Computed values

amorphous indium zinc oxide with an atomic In:Zn ratio of 1:3, In atom (with a share of the trapped electrons; neighbours O at 2.16, 2.23, 2.25, 2.37 and 2.56 Å; nearest metal Zn at 2.91 Å; 3.02 Å from the defect) at interstitial H (charge -1; as a hydroxyl; nearest metals In at 2.4 Å, In at 2.5 Å, Zn at 2.6 Å, Zn at 2.8 Å and In at 3.0 Å) by r2SCAN (remark: a learned potential made the glass; it may ionize in a larger cell; metals trap two of the electrons, and in HSE06 such forms are almost never as stable as charge +1) => Δns in the atomic sphere relative to the same atom without the defect 0.09
amorphous indium zinc oxide with an atomic In:Zn ratio of 2:1, In atom (with a share of the trapped electrons; neighbours O at 2.12, 2.19, 2.23 and 2.30 Å; nearest metal In at 2.84 Å; 4.78 Å from the defect) at an O vacancy holding one H (charge -1; as H on metal; the missing O was bonded to 4 In; nearest metals In at 2.0 Å, In at 2.2 Å, In at 2.3 Å, In at 2.6 Å and Zn at 3.5 Å) by r2SCAN (remark: a learned potential made the glass; it may ionize in a larger cell; metals trap two of the electrons, and in HSE06 such forms are almost never as stable as charge +1) => Δns in the atomic sphere relative to the same atom without the defect 0.13
In-Ga-Zn oxide (amorphous, 10:1:1 metal atomic ratio), In atom (with a share of the trapped electrons; neighbours O at 2.16, 2.17, 2.25, 2.30 and 2.39 Å; nearest metal In at 2.89 Å; 4.62 Å from the defect) at interstitial H (charge -1; as a hydroxyl; nearest metals Ga at 2.5 Å, In at 2.7 Å, In at 2.9 Å, In at 2.9 Å and In at 2.9 Å) by r2SCAN (remark: a learned potential made the glass; metals trap two of the electrons, and in HSE06 such forms are almost never as stable as charge +1) => Δns in the atomic sphere relative to the same atom without the defect 0.07
amorphous gallium zinc oxide with an atomic Ga:Zn ratio of 1:2, Zn atom (with a share of the trapped electrons; neighbours O at 1.99, 2.03 and 2.10 Å; nearest metal Zn at 2.64 Å; 2.45 Å from the defect) at interstitial H (charge -1; as a hydroxyl; nearest metals Zn at 2.4 Å, Zn at 2.6 Å, Zn at 2.6 Å, Zn at 2.6 Å and Zn at 2.7 Å) by r2SCAN (remark: a learned potential made the glass; metals trap two of the electrons, and in HSE06 such forms are almost never as stable as charge +1; includes a lasting rearrangement of the glass) => Δns in the atomic sphere relative to the same atom without the defect 0.07
amorphous In-Ga oxide (In:Ga = 1:2), Ga atom (with a share of the trapped electrons; neighbours O at 1.85, 1.96 and 1.98 Å; nearest metal In at 2.73 Å; 2.54 Å from the defect) at interstitial H (charge -1; as a hydroxyl; nearest metals Ga at 2.4 Å, Ga at 2.5 Å, Ga at 2.5 Å, In at 2.9 Å and Ga at 3.2 Å) by r2SCAN (remark: a learned potential made the glass; metals trap two of the electrons, and in HSE06 such forms are almost never as stable as charge +1) => Δns in the atomic sphere relative to the same atom without the defect 0.14
In-Ga-Zn oxide (amorphous, 2:3:1 metal atomic ratio), In atom (with a share of the trapped electrons; neighbours O at 2.12, 2.15, 2.23 and 2.42 Å; nearest metal In at 2.95 Å; 1.82 Å from the defect) at an O vacancy with one H 3.4 Å away (charge -1; as H on metal; the missing O was bonded to 2 In, 1 Ga and 1 Zn; the metals nearest to the vacant site are In at 1.5 Å, In at 1.8 Å, In at 2.6 Å, In at 2.8 Å and Ga at 3.4 Å) by r2SCAN (remark: a learned potential made the glass; metals trap two of the electrons, and in HSE06 such forms are almost never as stable as charge +1) => Δns in the atomic sphere relative to the same atom without the defect 0.12
amorphous indium gallium oxide with an atomic In:Ga ratio of 2:1, Ga atom (with a share of the trapped electrons; neighbours O at 1.88, 1.90 and 1.94 Å; nearest metal Ga at 2.55 Å; 1.68 Å from the defect) at an O vacancy (charge 0; the missing O was bonded to 2 In and 2 Ga; nearest metals Ga at 1.6 Å, Ga at 1.7 Å, In at 2.6 Å, In at 2.8 Å and Ga at 3.4 Å) by r2SCAN (remark: a learned potential made the glass; includes a lasting rearrangement of the glass) => Δns in the atomic sphere relative to the same atom without the defect 0.09
amorphous In-Ga-Zn oxide (In:Ga:Zn = 4:1:1), In atom (with a share of the trapped electrons; neighbours O at 2.16, 2.18, 2.30 and 2.50 Å; nearest metal Ga at 2.78 Å; 3.07 Å from the defect) at an O vacancy holding one H (charge -1; as H on metal; the missing O was bonded to 3 In; nearest metals In at 2.0 Å, In at 2.1 Å, In at 2.3 Å, In at 3.1 Å and In at 3.3 Å) by r2SCAN (remark: a learned potential made the glass; metals trap two of the electrons, and in HSE06 such forms are almost never as stable as charge +1; includes a lasting rearrangement of the glass) => Δns in the atomic sphere relative to the same atom without the defect 0.15
amorphous In-Zn oxide (In:Zn = 1:2), Zn atom (with a share of the trapped electrons; neighbours O at 1.98, 2.03 and 2.19 Å; nearest metal Zn at 2.60 Å; 1.46 Å from the defect) at an O vacancy with one H 2.9 Å away (charge -1; as H on metal; the missing O was bonded to 4 Zn; the metals nearest to the vacant site are Zn at 1.5 Å, Zn at 1.6 Å, Zn at 1.8 Å, Zn at 2.3 Å and Zn at 3.2 Å) by r2SCAN (remark: a learned potential made the glass; it may ionize in a larger cell; metals trap two of the electrons, and in HSE06 such forms are almost never as stable as charge +1) => Δns in the atomic sphere relative to the same atom without the defect 0.07
amorphous indium gallium oxide with an atomic In:Ga ratio of 3:1, In atom (with a share of the trapped electrons; neighbours O at 2.14, 2.31, 2.31 and 2.45 Å; nearest metal In at 2.91 Å; 4.28 Å from the defect) at interstitial H (charge -1; as a hydroxyl; nearest metals Ga at 2.7 Å, Ga at 2.7 Å, In at 2.8 Å, In at 2.8 Å and Ga at 3.2 Å) by r2SCAN (remark: a learned potential made the glass; metals trap two of the electrons, and in HSE06 such forms are almost never as stable as charge +1; includes a lasting rearrangement of the glass) => Δns in the atomic sphere relative to the same atom without the defect 0.16
In-Ga-Zn oxide (amorphous, 4:2:3 metal atomic ratio), In atom (with a share of the trapped electrons; neighbours O at 2.11, 2.12, 2.17 and 2.20 Å; nearest metal Zn at 2.60 Å; 2.17 Å from the defect) at an O vacancy with one H 3.7 Å away (charge -1; as H on metal; the missing O was bonded to 1 In, 1 Ga and 2 Zn; the metals nearest to the vacant site are Zn at 1.6 Å, In at 2.0 Å, In at 2.2 Å, Zn at 2.3 Å and Ga at 3.0 Å) by r2SCAN (remark: a learned potential made the glass; it may ionize in a larger cell; metals trap two of the electrons, and in HSE06 such forms are almost never as stable as charge +1) => Δns in the atomic sphere relative to the same atom without the defect 0.07
amorphous In-Ga oxide (In:Ga = 1:1), Ga atom (with a share of the trapped electrons; neighbours O at 1.91, 1.95 and 2.02 Å; nearest metal In at 2.67 Å; 4.46 Å from the defect) at interstitial H (charge -1; as a hydroxyl; nearest metals Ga at 2.3 Å, Ga at 2.5 Å, In at 2.5 Å, In at 3.2 Å and In at 3.2 Å) by r2SCAN (remark: a learned potential made the glass; metals trap two of the electrons, and in HSE06 such forms are almost never as stable as charge +1; includes a lasting rearrangement of the glass) => Δns in the atomic sphere relative to the same atom without the defect 0.14